DFT results

PET-MAD, by classical dynamics run on cesium lead bismuth fluoride CsPbBiF6 (space group No. 11), element: F, temperature: 800, vacancies: 0 finished: log10 of the F tracer diffusivity (or its upper bound) at 800 K in the defect-free crystal from universal MLIP molecular dynamics = -4.85 cm²/s, log₁₀ σ_ion of F (value or upper limit, 800 K, perfect crystal, uMLIP-MD) = 0.03 S/cm, E_a for F diffusion (perfect crystal, uMLIP-MD) = 0.22 eV